Computed values

Task: estimate the HSE06-D3(BJ)//r²SCAN+rVV10 result for (dimethylamino)dimethyl(octyl)silane adsorbed on a-Si₃N₄ with 4.3 NH₂/nm² and 4.3 NH/nm² (slab cell with a surface area of 2.33 nm²) (remark: not checked against measurements; one patch of a glass that a learned potential made; the slab has a lower form).
Answer: molecular adsorption energy (negative if bound) -1.24 eV

Task: estimate the r²SCAN+rVV10 result for pseudomorphic Os on bare TiC(100) (remark: this method missed its lab check on wetting).
Answer: ΔEf (ML 1) per atom vs. unstrained bulk metal, negative for wetting 1.96 eV, incremental formation energy per atom of layer 2 vs. unstrained bulk metal -0.21 eV, incremental formation energy per atom of layer 3 vs. unstrained bulk metal 1.04 eV, Δγ for the first monolayer, bulk-metal reference 3.37 J/m² and energy released per atom on forming the first monolayer from free gas-phase atoms (positive if exothermic) 6.60 eV

Task: estimate the PBEsol + Kubo-Greenwood result for structurally amorphous Ir₈₀N₂₀ (melt-quenched, static structure) (remark: the same calculation in r2SCAN missed its lab check on glasses; some light atoms bonded to each other; a learned potential made the glass).
Answer: zero-temperature resistivity 117 μΩ·cm

Task: estimate the binary-encounter-Bethe (BEB) theory on Hartree-Fock orbitals with an ωB97M-V threshold result for gaseous CF3CH=CHF (name: (E)-1,3,3,3-tetrafluoropropene).
Answer: maximum total electron ionization cross section σ_max 8.64 Å²